{"compound": "cation-deficient rocksalt Zn0.67Mg0.33O with 12.5% Y and 6.25% compensating vacancies on the cation sublattice", "system": "fully relaxed, single Zn23Mg16Y6O48 SQS", "method": "r2SCAN+rVV10", "remark": "not checked against measurements", "unit-cell dimension a [Å]": 4.326}
{"compound": "layered hexagonal (held flat) AlN with Li on 8.33% of the cation sites and Ti on 16.7% of the cation sites", "system": "stress-free, one quasi-random Al36Ti8Li4N48 cell", "method": "DFT (r2SCAN)", "remark": "not checked against measurements", "unit-cell dimension a [Å]": 3.345, "c-axis length [Å]": 4.137}
{"compound": "layered hexagonal (held flat) AlN with Mg on 25% of the cation sites and Hf on 25% of the cation sites, with the dopants filling whole columns along c", "system": "supercell of Al24Mg12Hf12N48, σ_ij = 0 for all components", "method": "r2SCAN+rVV10", "remark": "not checked against measurements", "unit-cell dimension a [Å]": 3.451, "c-axis length [Å]": 4.403}
{"compound": "calcium-doped wurtzite ZnS (4.17% of cation sites)", "system": "fully relaxed, single Zn46Ca2S48 SQS", "method": "DFT (PBEsol)", "remark": "not checked against measurements", "unit-cell dimension a [Å]": 3.810, "c-axis length [Å]": 6.236}
{"compound": "polar orthorhombic (Pca21) HfO2 with Ca on 6.25% of the cation sites and Ta on 12.5% of the cation sites", "system": "stress-free, one quasi-random Hf26Ta4Ca2O64 cell", "method": "r2SCAN+rVV10", "remark": "not checked against measurements", "unit-cell dimension a [Å]": 5.237, "cell length b [Å]": 5.015, "c-axis length [Å]": 5.052}
{"compound": "Cd-doped layered hexagonal ZnS (8.33% of cation sites, layers held flat)", "system": "fully relaxed, single Zn44Cd4S48 SQS", "method": "DFT (LDA)", "remark": "not checked against measurements", "unit-cell dimension a [Å]": 3.937, "c-axis length [Å]": 5.618}
{"compound": "Sr5Zr4O13 (Ruddlesden-Popper)", "system": "orthorhombic Cmc2_1, stress-free, axes of the undistorted Ruddlesden-Popper cell, a ≤ b", "method": "DFT (PBEsol)", "length of lattice vector a [Å]": 4.098, "unit-cell dimension b [Å]": 4.098, "cell length c [Å]": 37.103, "unit-cell volume per formula unit (V/Z) [Å3]": 311.58}
{"compound": "Pca2₁ ZrO2 with Zn on 6.25% and Mo on 6.25% of the cation sites", "system": "fully relaxed, single Zr28Zn2Mo2O64 SQS", "method": "DFT (LDA)", "remark": "not checked against measurements", "unit-cell dimension a [Å]": 5.202, "cell length b [Å]": 4.992, "c-axis length [Å]": 5.018}
{"compound": "layered hexagonal (held flat) AlN with Sr on 4.17% of the cation sites and Ge on 4.17% of the cation sites", "system": "stress-free, one quasi-random Al44Sr2Ge2N48 cell", "method": "DFT (PBEsol)", "remark": "not checked against measurements", "unit-cell dimension a [Å]": 3.339, "c-axis length [Å]": 4.226}
{"compound": "hafnium(IV) carbide", "space_group": "Fm-3m", "experiment": "a = 4.628 Å (B1)", "method": "RPBE", "length of lattice vector a [Å]": 4.681}
{"compound": "layered hexagonal ZnO co-doped with 8.33 cat% Na and 8.33 cat% In, held flat", "system": "fully relaxed, single Zn40Na4In4O48 SQS", "method": "r2SCAN+rVV10", "remark": "not checked against measurements", "unit-cell dimension a [Å]": 3.471, "c-axis length [Å]": 4.466}
{"compound": "zinc blende ZnS", "system": "at the equilibrium lattice parameters", "method": "DFT (r2SCAN)", "unit-cell dimension a [Å]": 5.390}